1. H adatom on Al/Rh-terminated RhAl(110) with 2.0 Al(CH₃) per nm² preadsorbed, 1.01 nm² cell: optB88-vdW//rev-vdW-DF2 (remark: the same calculation in rev-vdW-DF2 missed its lab check on clean surfaces) formation energy relative to H₂(g) -0.42 eV, change in adsorption energy relative to the clean surface (positive = weaker binding) 0.02 eV
2. Nb(CH₃O)₅ + NH₂ → Nb(CH₃O)₄(HCHO) + NH₃ (abstraction, gas phase): r2SCAN-D4//ωB97X-D3(BJ) (remark: the same calculation in ωB97M-V missed its lab check on transition metals' reaction enthalpies) Δ_rH(298 K) -66.5 kJ mol⁻¹
3. tetragonal (P42/nmc) HfO2 with Sr on 3.12% of the cation sites and W on 3.12% of the cation sites, stress-free, one quasi-random Hf30SrWO64 cell: DFT-LDA (remark: the same calculation in r2SCAN+rVV10 missed its lab check; the tetragonal cell is distorted, and is tetragonal only on average; linear only in small fields) mean static dielectric constant at fixed strain 31.9, smallest principal component of the clamped static dielectric tensor 23.9, intermediate principal value of the clamped static dielectric tensor 31.7, ε_max^S (static, largest principal value) 40.2
4. CH₃CH₂CH₃* dissociating to CH₃CHCH₃* + H* on Al/Cu-terminated θ-CuAl₂(101): RPBE//rev-vdW-DF2 (remark: not checked against measurements) reaction energy at infinite separation of the adsorbed species 0.50 eV
5. Cl-terminated Si(100)-(2×1) (one Cl per dimer atom), etch step (*Si)2(*SiCl)SiCl → the surface without it + SiCl2(g) (SiCl2 leaving, with its neighbour's Cl; doped with P; P in place of a subsurface Si, two bonds from the site), 1.18 nm² cell: HSE06-D3(BJ)//r2SCAN+rVV10 (remark: a state is metallic, and so sensitive to the k-mesh; its electronic state is in doubt; its k-points omit Γ, so the gap may be too wide) calculated thin-slab energy gap before the reaction step, taking surface states into account 0.00 eV
6. Ni (space group Fm-3m), free-standing 0.46 nm diameter [110] nanowire, 4 atoms per repeat: DFT (PBEsol) (remark: this method missed its lab check on elements' work functions) workfunction ϕ 4.65 eV
7. Ti₂AlN (space group No. 194), Au diffusing interstitially: PBEsol on r2SCAN geometries (remark: not checked against measurements) in-plane migration barrier, (001) plane 0.16 eV, solution energy at the highest saddle point, relative to bulk Au 1.63 eV
8. Ga-Zn-O in the amorphous phase (Ga:Zn at. ratio 2:1), O atom (neighbours Ga at 1.86 Å (which has 5 O), Ga at 1.87 Å (4 O), Ga at 1.94 Å (4 O)), defect-free, quenched sample 3, 1 eV broadening, energy scale calibrated to ZnO's measured peak: r2SCAN with a full core hole (remark: such values missed their lab check; a learned potential made the glass) O K-edge absorption onset at a cross section of 0.25 Mb 532.88 eV, center of mass of the O K-edge XAS spectrum between 528 and 548 eV 538.91 eV, photon energy of the 1st of 3 absorption maxima at the oxygen K edge 535.0 eV, O K-edge absorption peak energy (2nd of 3 peaks) 538.4 eV, O K-edge absorption peak energy (3rd of 3 peaks) 546.1 eV